Computed values

Q: What does PBE give for willemite-II Si3N4 (I-43d, No. 220) (biaxially strained by -1% in the (111) plane)?
A: The energy relative to the unstrained cell is 3.829 meV/atom and the mean in-plane stress, positive in tension is -6.146 GPa.